Computed values

- Fe2PtNiN (space group P4/mmm), at 10 GPa: GGA-PBEsol magnetic moment per atom 1.18 μB/atom